First-principles data

Pd3Au2Zn (Cmmm)
functional: r2SCAN
V_zz at the Au nucleus: -2.30 ×10²¹ V/m²
η_Q(Au): 0.85
magnitude of C_Q(Au): 30.4 MHz
frequency of the uppermost Au NQR line: 16.9 MHz